First-principles data

Calculations on LaLuCu2O6 in R32 with BEEF-vdW (remark: doubtful: the cell and its end members may not have kept one structure) yield an energy of mixing from LaCuO3 and LuCuO3 in the R-3c structure of 12.63 meV/atom.